Computed values

Q: What does GGA-PBE give for AuZn2Sn2 (space group Ccc2) (-0.75% uniaxial strain along [010])?
A: The calculated band gap is 0.0 eV.

Q: What does HSE give for AlIn7P8 (space group P-42m)?
A: The calculated band gap is 1.7 eV.